Calculated properties

Na8Se3S in I4/mmm; r2SCAN meta-GGA; magnetization M: 0.00 Bohr magnetons per atom
Rb$_7$V$_2$F$_{11}$ in No. 139; r2SCAN meta-GGA; magnetization M: 0.00 Bohr magnetons per atom
Bi$_2$ThO$_4$F$_2$ in No. 12; HSE06 hybrid DFT; computed direct gap E$_g$^dir: 4.36 eV
La(OH)3·H2O in Pmn21; r2SCAN+D4; formation energy from the elements: -1.80 eV/atom
AgBi2VO6 in P21; r2SCAN meta-GGA; theoretical density: 7.47 g cm⁻³; energy above the convex hull of competing phases: 7 meV per atom; energy of cohesion: 4.53 eV/atom
calomel (HgCl); r2SCAN meta-GGA; theoretical density: 6.94 g cm⁻³; energy above the convex hull of competing phases: -85 meV per atom; energy of cohesion: 1.59 eV/atom [lab value: density 7.166 g/cm³ (calomel, 299 K, X-ray diffraction), cohesive energy 631.21 kJ/mol for Hg2Cl2 (298 K)]
K$_3$Au(N$_3$)$_2$ in No. 164; DD-RSH-CAM with spin-orbit coupling; computed band-gap energy: 3.70 eV
TiTaB$_3$ in No. 63; DFT (PBE); mean atomic volume: 9.7 Å3/atom
NaTl$_2$AlF$_6$ in No. 225; r2SCAN+rVV10; formation energy from the elements: -3.02 eV/atom
LaRhO3 in Pnma; r2SCAN meta-GGA; bulk elastic modulus: 191 GPa
Ni$_2$Te in No. 129; DFT (PBE); magnetization M: 0.00 Bohr magnetons per atom
B2 NaCl in No. 221; r2SCAN0; magnetization M: 0.00 Bohr magnetons per atom
Rb$_3$TlBr$_6$ in No. 167; r2SCAN+rVV10; magnetization M: 0.00 Bohr magnetons per atom
NaHS in No. 11, gap: HSE06, wavelength: 589, thickness: 500; r2SCAN+rVV10 with independent particles and HSE06's gap; high-frequency dielectric constant ε$_∞$ in the independent-particle approximation: 3.31
BiPtOsO$_6$ in No. 149; r2SCAN meta-GGA; formation energy from the elements: -0.99 eV/atom
Ni5Sb in C2/m; r2SCAN meta-GGA; mean atomic volume: 11.9 Å3/atom
P2-NaCoO$_2$; r2SCAN meta-GGA; magnetization M: 0.00 Bohr magnetons per atom
ordered K$_{0.5}$Na$_{0.5}$NiO$_2$ in No. 25; r2SCAN+U; theoretical density: 3.85 g cm⁻³
Rb$_3$HgBr$_5$ in No. 140; r2SCAN+rVV10; mean atomic volume: 35.1 Å3/atom
Cu$_2$MgO$_4$ in No. 12; r2SCAN meta-GGA; computed direct gap E$_g$^dir: 1.10 eV
Sm$_3$O$_4$I in No. 63; DFT (PBE); mean atomic volume: 19.6 Å3/atom
Ba4Bi2O in I4/mmm; DFT (PBE); computed band-gap energy: 0.60 eV
Zr4Pt3Be2Si3 in Pm; r2SCAN meta-GGA; bulk elastic modulus: 171 GPa
Ca2Ir2Ge in C2/c; r2SCAN meta-GGA; formation energy from the elements: -0.71 eV/atom